Calculations on a 2D slab of Tl2O (R-3m, No. 166) (4 ML) with rev-vdW-DF2 yield a directionally averaged hole effective mass (harmonic mean) of 0.196 m_0.